| Compound | Space group | Functional | Remark | Mixing enthalpy with respect to F-43m Li2BeSn and F-43m Li2BeGe [meV/atom] |
|---|---|---|---|---|
| Li4Be2SnGe | #115 | HSEsol | doubtful: it includes the strain energy of another functional's geometry | 13.07 |